formula & symmetry & theory & mean electron effective mass [m_e] \\
\hline
YGa2AlN4 & Pm & GGA-PBEsol & 0.22 \\